First-principles data

crystal  system  method  remark  calculated centroid of the Pb s-derived gap state above the VBM [eV]  calculated bottom of the Pb s in-gap level, above E_VBM [eV]  calculated E_top − E_VBM of the Pb s in-gap band [eV]  Pb s gap-state filling [%]  Pb-projected weight of the Pb s-derived gap state [%]
InGaZnO4 (space group R3m) doped with 3.1×10²¹ cm⁻³ Pb on 25% of the Zn sites  layered Ga/Zn ordering, periodically repeated neutral impurities of Cs symmetry, r2SCAN lattice of the pure host crystal, spin-orbit coupling not included  LAK on r2SCAN geometries  not checked against measurements; the host is distorted throughout the cell  1.62  1.10  1.80  100  30